{"formula": "trigonal B6P2AsSb3", "sg": "P3m1, No. 156", "case": "neutral phosphorus antisite on the arsenic site, 48-atom cell, from the pure elements", "xc": "PBEsol", "E_f [eV]": -0.53}
{"formula": "hexagonal Zr5Ge3N", "sg": "P6_3/mcm, No. 193", "case": "hafnium on the zirconium site (8-fold site), 3.33% Hf", "xc": "r²SCAN", "electronic DOS in a window of about ±0.4 eV centered on the Fermi energy [states/eV per atom]": 0.419}